Calculated properties

At the PBEsol level, a rutile-type zirconia(001) slab (P4_2/mnm) (film thickness 8.2 Å) (remark: doubtful: it includes the strain energy of another functional's geometry) shows a surface energy of 1.92 J/m2. In experiments on ZrO2 (monoclinic, P21/c), the mean surface energy is 2.9 J/m² (surface enthalpy, hydrated surface, averaged over facets, calorimetry on nanoparticles).
At the LDA level, a two-dimensional structure of Hf2ZrS3Se3 (Cm) (1-layer-thick film) shows an ionization energy of 5.92 eV.
According to optB88-vdW, a SrHfSbBi(11-20) slab (R3m) (film thickness 8.5 Å) (remark: doubtful: it includes the strain energy of another functional's geometry) has a surface energy of 0.78 J/m2.
At the LDA level, an ordered PbS0.5Se0.5(11-20) slab (R-3m) (film thickness 8.5 Å) (remark: doubtful: it includes the strain energy of another functional's geometry) shows a surface energy of 0.47 J/m2.